At the r2SCAN level, Co₅₈P₂₃Ti₁₉ amorphous alloy (remark: a learned potential made the glass; the density missed its lab check) shows a mean coordination by solid-angle shells of 11.910 and a mean bond length by solid-angle shells of 2.542 Å.

At the r2SCAN level, Ti₅₈Ni₃₆Y₆ amorphous alloy (remark: a learned potential made the glass; the density missed its lab check) shows a mean coordination by solid-angle shells of 12.227 and a mean bond length by solid-angle shells of 2.791 Å.

According to r2SCAN, Fe₇₁B₁₈Zr₁₁ amorphous alloy (remark: a learned potential made the glass; the density missed its lab check) has a mean coordination by solid-angle shells of 12.045 and a mean bond length by solid-angle shells of 2.558 Å.

At the r2SCAN level, a-W₇₂Y₁₅N₁₃ (remark: a learned potential made the glass; the density missed its lab check) shows a mean coordination by solid-angle shells of 11.430 and a mean bond length by solid-angle shells of 2.893 Å.

According to r2SCAN, Cu₇₀P₁₆Zr₁₄ amorphous alloy (remark: a learned potential made the glass; the density missed its lab check) has a mean coordination by solid-angle shells of 11.523 and a mean bond length by solid-angle shells of 2.631 Å.

At the r2SCAN level, Fe₅₇B₂₃Ta₂₀ amorphous alloy (remark: a learned potential made the glass; the density missed its lab check) shows a mean coordination by solid-angle shells of 11.930 and a mean bond length by solid-angle shells of 2.535 Å.